Calculated properties

* rhombohedral PbSc2B2O7 (R32), +2% [0001] uniaxial strain: PET-OMAD-S (machine-learned potential) cell volume per atom 17 Å³ per atom
* hexagonal Ag-Cu-In compound Ag3Cu2In (P-6m2), biaxial ε_∥ = +1.5%, (0001) plane: DFT-PBE cell volume per atom 17 Å³ per atom
* SnSi2C3 (P3m1): SevenNet-l3i5 (machine-learned potential) cell volume per atom 13 Å³ per atom
* rhombohedral Ti-Mg compound TiMg (R-3m): DFT (LDA) cell volume per atom 18 Å³ per atom